Calculated properties

* hexagonal intermetallic PtInGa (#189): DFT (r2SCAN) quadrupole coupling size (Ga) 10.9 MHz, highest NQR line (Ga) 6.01 MHz
* monoclinic Cs2Mn(SeO4)2·6H2O (#14): r²SCAN+U mean Bader charge (Cs) 0.91 e, mean Bader charge (Mn) 1.62 e, mean Bader charge (H) 0.64 e, mean Bader charge (Se) 2.95 e, mean Bader charge (O) -1.21 e